{"formula": "Ru(0001), with a quarter layer of O in hcp hollows (2×2)", "case": "O atom (bonded to Mo, and to Ru of the surface) of intact adsorbed MoOCl4, coverage 0.99 per nm²", "xc": "RPBE ΔSCF on r2SCAN+rVV10 geometries", "remark": "its lab check passed, but had no case like this; at best metastable, as a reacted form is lower", "O 1s core-level binding energy (CLBE, Fermi-level reference, aligned to one measured peak) [eV]": 530.36}
{"formula": "β-trisilicon tetranitride", "case": "Ti atom occupying a Si lattice site (TiSi), total spin moment of 0 μB in the 0 charge state and 1 μB in the -1 charge state", "xc": "r²SCAN", "configuration-coordinate difference ΔQ between the q = 0 and q = -1 equilibrium geometries [amu^½ Å]": 1.12, "peak atomic displacement for the 0/-1 charge-state pair [angstrom]": 0.11}
{"formula": "a-InGaZnO (In:Ga:Zn = 1:1:2)", "case": "O atom (bonded to 1 In, 1 Ga and 2 Zn; 3.51 Å from the defect) at interstitial H (charge +1; as a hydroxyl; nearest metals Zn at 2.4 Å, Zn at 2.6 Å, Zn at 2.9 Å, In at 2.9 Å and In at 3.4 Å)", "xc": "HSE06 on r2SCAN geometries", "remark": "such values missed their lab check; a learned potential made the glass", "¹⁷O QCC (C_Q) [MHz]": 2.86}
{"formula": "4H-carborundum", "sg": "P63mc", "case": "B atom occupying a Si lattice site (BSi), 4H phase, q = -1, Si lattice site with 4 Si–C distances of 1.89–1.90 Å", "xc": "r²SCAN", "C Bader charge (mean of 4 atoms, 1.8 Å from defect centre) [e]": -2.59, "Si Bader charge (mean of 12 atoms, 3.0 Å from defect centre) [e]": 2.71}
{"formula": "NiSi", "sg": "Pnma", "case": "W migration by the vacancy mechanism, on Ni's site, paired with a vacancy of Ni, axes b < a < c", "xc": "r²SCAN", "remark": "not checked against measurements", "solute–vacancy binding energy (positive = attractive) [eV]": 0.09}
{"formula": "gas-phase reaction Si(CH3)2(N(CH3)2)2 + Si(NH2)4 → Si(CH3)2(NH2)(N(CH3)2) + Si(NH2)3(N(CH3)2)", "case": "second reactant: a molecular model of an amino group; surface modeled: silicon nitride", "xc": "transition-state theory with Eckart tunneling on PW6B95-D3(BJ)//ωB97X-D3(BJ)", "remark": "not checked against measurements; one step's saddle wasn't found in DFT", "log10 of the high-pressure-limit rate constant (cm³ molecule⁻¹ s⁻¹) at 100 °C": -32.6, "log10 of the high-pressure-limit rate constant (cm³ molecule⁻¹ s⁻¹) at 200 °C": -29.3, "log10 of the high-pressure-limit rate constant (cm³ molecule⁻¹ s⁻¹) at 300 °C": -27.1, "log10 of the high-pressure-limit rate constant (cm³ molecule⁻¹ s⁻¹) at 400 °C": -25.5}
{"formula": "the reaction CCN* → C2* + N* on Si-terminated C54-TiSi2(111)", "xc": "RPBE//rev-vdW-DF2", "remark": "the surface itself rearranges; a much lower path may exist", "forward activation barrier from the adsorbed reactant [eV]": 1.33}
{"formula": "SrBi3", "sg": "Pm-3m", "case": "r2SCAN structure", "xc": "LAK + Boltzmann transport with a constant relaxation time", "remark": "the same calculation in r2SCAN missed its lab check on Hall coefficients for a constant mean free path; without dispersion, so weakly bound layers or chains may lie too far apart", "low-field ordinary Hall constant at 295 K (positive if hole-like) [×10⁻¹⁰ m³/C]": 1.04}
{"formula": "ion-pair dissociation channel e⁻ + Mn2(CO)10 → Mn(CO)5⁻ + Mn(CO)5⁺ + e⁻ (gas phase)", "xc": "ωB97M-V//ωB97X-D3(BJ)", "remark": "not checked against measurements", "thermodynamic energy threshold E_thr at 0 K [eV]": 6.47}
{"formula": "bare α-Al2O3(0001)", "case": "surface Al atom (bonded to 3 O and H; 0.2 Å above the adsorbate-free surface's top heavy atom) beside reacted SiHMe3 (split into C2H7Si (on Al and O) and CH3 (on Al)), coverage 0.73 per nm²", "xc": "HSE06 ΔSCF on r2SCAN+rVV10 geometries", "remark": "its lab check passed, but had no case like this; its calibration, in a metal, may not carry over; other products may be lower", "Al 2p3/2 core ionization energy (relative to the vacuum level of the surface with no adsorbate, calibrated using one experimental peak) [eV]": 78.70}
{"formula": "gas-phase dissociative ionization e⁻ + Ta(NEt2) → Ta + NEt2⁺ (rearranged) + 2 e⁻", "xc": "ωB97M-V//ωB97X-D3(BJ)", "remark": "not checked against measurements; an atom's spin-orbit lowering may be too small", "thermodynamic energy threshold E_thr at 0 K [eV]": 8.45}
{"formula": "vacancy-compensated antipolar Pbca-HfO2 (3.12 cation% Al, 3.12 cation% Sc, 1.56% of O sites vacant)", "case": "fully relaxed Hf30AlScO63 supercell, one special quasi-random structure", "xc": "HSE06 on r2SCAN+rVV10 geometries", "remark": "not checked against measurements", "offset of the highest occupied level from that of the polar Pca2_1 phase, aligned at the anions [eV]": -0.05, "ΔEC relative to the polar Pca21 phase (aligned at the anions) [eV]": 0.05}
{"formula": "isolated neutral Zn–I atom pair", "case": "state: lowest found, energy reference: free atoms", "xc": "scalar-relativistic r2SCAN", "remark": "not checked against measurements", "E_int at R = 0.7 Å [eV]": 752.0, "E_int at R = 0.8 Å [eV]": 456.6, "E_int at R = 0.9 Å [eV]": 277.2, "E_int at R = 1 Å [eV]": 170.2, "E_int at R = 1.1 Å [eV]": 106.7, "E_int at R = 1.2 Å [eV]": 68.24}
{"formula": "a-InGaZnO4 at a low density of 4.75 g/cm³", "case": "random atom, defectless", "xc": "r2SCAN ΔSCF", "remark": "not checked against measurements; a learned potential made the glass", "avg. ΔBE(O 1s) (4 sites bonded to 1 In + 1 Ga + 2 Zn, vs. mean O BE of the defect-free film) [eV]": 0.15, "ΔEB(O 1s) averaged over the 4 sites with a first coordination shell of 1 In and 2 Zn, measured from the mean O value in the film without defects [eV]": -0.41, "mean shift in Zn 2p core-electron binding energy (ΔCEBE) across 16 sites, measured from the zinc average in the defect-free film [eV]": 0.00, "XPS binding-energy shift of Zn 2p from the zinc average in the defect-free film (lowest value among 16 sites) [eV]": -0.62, "Zn 2p core-level binding energy shift relative to the Zn average in the defect-free film (maximum over 16 sites) [eV]": 0.75, "1σ width of the Zn 2p core-level shift (CLS) distribution for 16 sites [eV]": 0.43}
{"formula": "cubic perovskite strontium titanium oxide", "case": "Nb atom occupying a Ti lattice site (NbTi), Δμi = 0 for all elements, relative to the elemental phases", "xc": "r2SCAN with HSE06 band edges", "remark": "not checked against measurements", "formation energy (EF = Eg/2) [eV]": 0.00, "equilibrium charge state for a mid-gap Fermi level [e]": 1}
{"formula": "Si4O5N2/Si(001) interface", "case": "added O atom (bonded to 1 H at 0.97 Å and 1 Si at 1.63 Å with an angle of 120°; 0.3 Å into the amorphous Si4O5N2 from the interface) at a Si dangling bond (backed by three Si, a model of the Pb1 centre) with added OH (charge 0; 0.1 Å into the amorphous Si4O5N2 from the interface) in a stack", "xc": "r2SCAN ΔSCF on HSE06 geometries", "remark": "atoms' shifts narrowly missed their lab check; one small model of the interface", "ΔBE(O 1s) vs. the interior mean of defect-free amorphous Si4O5N2 [eV]": -1.35}